Formula	Case	Theory	Zero-point energy correction [eV]
gaseous MoCl(OH)⁻	sextet, anion of: chloro(hydroxo)molybdenum	ωB97X-D3(BJ)	0.335